Simulation summary

We ran LDA on vacancy-ordered double perovskite Cs2PtCl6 (Fm-3m, no. 225) and found that its ΔH_f is -1.52 eV/atom.

When the (11-20) surface plane of wurtzite HgSe (d_slab = 4.3 Å) is calculated with PBE, the CBM depth below vacuum is 3.99 eV.

When the manganese cobalt phosphide MnCoP (P-62m, no. 189) is calculated with revPBE, the largest atomic spin magnetic moment is 2.616 μB.

When TaTi4C5 (R-3m) is calculated with PBEsol, the ΔH_f is -0.89 eV/atom.

When α-MoCl3 is calculated with rVV10, the largest atomic spin magnetic moment is 1.261 μB.

When the (11-20) surface plane of barium silicide BaSi2 (P6/mmm, no. 191) (d_slab = 10.3 Å) is calculated with PBEsol, the average nearest-neighbor distance is 2.721 Å, the film thickness measured between the outermost atomic centers is 8.728 Å and the shortest interatomic distance is 2.359 Å.

We ran LDA on La(Ca) (next to 1 Ge and 3 Si) in Sr2Ca2SiGe (Pmn2_1, no. 31) (sublattice concentration 1/8) (remark: doubtful: it includes the strain energy of another functional's geometry) and found that its energy of substitution is 0.42 eV.

When the (0001) surface plane of C40 TaSi2 (d_slab = 8.7 Å) is calculated with PBE, the electron work function is 4.34 eV. In the lab, TaSi2 (P6222) shows a work function of 4.71 eV (298 K).

When a (010) film of WMoSi4 (about 8 Å thick ({001} on the underlying tetragonal axes), with Ge for the outermost Si) is calculated with PBE, the electron work function is 4.36 eV.

We ran LDA on a sheet of InFe3O4Cl4 (remark: not the ground state) and found that its largest atomic spin magnetic moment is 3.696 μB.

When CsBC7 (Amm2, no. 38) is calculated with PET-MAD-S 1.6 (machine-learned potential), the ΔH_f is -0.19 eV/atom.

We ran LDA on a neutral P vacancy (next to 2 Al and 2 Ga) in GaAl3P3As (Cm) (under -1% of biaxial strain in the (001) plane (on the ordered crystal's own axes), 32-atom cell, from the pure elements) (remark: doubtful: it includes the strain energy of another functional's geometry) and found that its E_form is 3.75 eV.

We ran MACE-MPA-0 (machine-learned potential) on the (11-20) surface plane of CsICl2 (R-3m, no. 166) (d_slab = 15.0 Å) and found that its surface energy γ is 0.06 J/m2.

When As(O) (site 3 of 5) in SiO2 (C2, no. 5) (sublattice concentration 1/16) is calculated with PBEsol, the net spin magnetisation per cell is 1 μB and the largest atomic spin magnetic moment is 0.391 μB.

When B2 LaMg is calculated with r2SCAN, the electronic density of states near the Fermi level (within about 0.4 eV) is 0.996 states/eV per atom.

We ran PBEsol on Ga substituting for Hg in CdHgZnSe3 (Imm2) (1 in 5) and found that its calculated ε(lowest unoccupied) − ε(highest occupied) is 0.000 eV.

When the (11-20) surface plane of magnesium zinc oxide MgZnO2 (R-3m, no. 166) (d_slab = 6.1 Å) is calculated with PBE+D3(BJ) (remark: doubtful: it includes the strain energy of another functional's geometry), the surface energy γ is 2.09 J/m2.

We ran vdW-DF-C09 on the Y-Hf-Ni compound YHfNi4 (F-43m, no. 216) and found that its compression modulus is 175 GPa.

We ran r2SCAN+D3(BJ) on a 2D sheet of magnesium cadmium chloride MgCd2Cl6 (P-31m, no. 162) (N = 2 layers) and found that its energy of cleavage is 0.20 J/m2.

We ran r2SCAN on the (010) surface plane of polar orthorhombic ZrO2 (d_slab = 15.2 Å) and found that its CBM depth below vacuum is 3.43 eV. Experimentally, ZrO2 (phase not stated) has an electron affinity of 2.5 eV.

When the (10-10) surface plane of Cd3Zn3TeS2Se3 (P31m, no. 157) (d_slab = 18.9 Å) is calculated with r2SCAN, the surface energy γ is 0.35 J/m2.

When the gallium aluminum antimonide GaAlSb2 (P-4m2, no. 115) is calculated with PBEsol, the calculated E_g (direct) is 0.594 eV.

We ran vdW-DF on the zirconium molybdenum telluride ZrMoTe4 (P2_1/m, no. 11) (remark: doubtful: it includes the strain energy of another functional's geometry) and found that its ΔH_f is -0.47 eV/atom.

We ran MEAM (force field) on the (110) surface plane of B2 NiMn (d_slab = 8.3 Å) and found that its surface energy γ is 1.19 J/m2.